1. Li4NH (I41/a), +2% biaxial strain in the (100) plane: PBE0@PBE calculated band gap 3.65 eV
2. GeHf3O8 (Immm): r²SCAN+rVV10 calculated band gap 2.82 eV
3. CuGeAl₂S₅ (P3m1): LAK calculated band gap 0.00 eV
4. MoSbI (P6̄m2): optB88-vdW calculated band gap 0.00 eV
5. rhombohedral AlLaO₃, under biaxial strain of +2% in the (0001) plane: r²SCAN0 calculated band gap 6.74 eV; vs experiment: unstrained AlLaO3 (perovskite, R-3c): band gap = 5.6 eV
6. In₆GeS (P6̄m2): DFT-LDA calculated band gap 0.00 eV
7. AlScO₃ (Cm), uniaxially strained by -0.8% along [100]: HSE calculated band gap 4.93 eV
8. La2GeSiO7 (Cm), on the lattice of In2GeSiO7: HSE calculated band gap 6.07 eV
9. Hf₃SiO₈ (Cmmm): PBE0 calculated band gap 5.20 eV
10. ordered Sc₀.₆In₀.₂Al₀.₂N (C2/m): GGA-PBE calculated band gap 1.11 eV
11. Ni6GaSi (P4/mmm), +2% uniaxial strain along [110]: WC calculated band gap 0.00 eV
12. AlCl₃ (C2/m), ε_biax = +2.4% in the (001) plane, all other strains zero: HSE06@PBE calculated band gap 6.52 eV
13. ordered In₀.₂₅Sc₀.₂₅Al₀.₅N (P3m1): HSE calculated band gap 2.65 eV
14. LiBSe₂ (Cm), external pressure of 5 GPa: GGA-PBE calculated band gap 0.00 eV
15. SiO₂ (Pna2₁), ε_biax = +3% in the (001) plane, all other strains zero: HSE06@PBE calculated band gap 7.21 eV; vs experiment: unstrained SiO2 (α-quartz, P3121): band gap = 8.9 eV
16. TiReS2Se2 (Pm), +1% biaxial strain in the (001) plane: DFT-LDA calculated band gap 0.00 eV